First-principles data

- Ba3Zr2S7 (P42/mnm): an optimally tuned hybrid (PBE-based, with a spin-orbit correction) calculated excess of the least direct gap over the band gap, by the optimally tuned hybrid 0.07 eV